Q: What does r²SCAN give for a Pb_Sb center in a sheet of ScSbSeTe2 (1 of 7 replaced) (remark: doubtful)?
A: The WF is 5.30 eV.

Q: What does GGA-PBEsol give for a film with its surfaces parallel to the (111) planes of Cd (approx. thickness 13 Å, Sn instead of the outermost Cd) (remark: doubtful)?
A: The WF is 3.91 eV.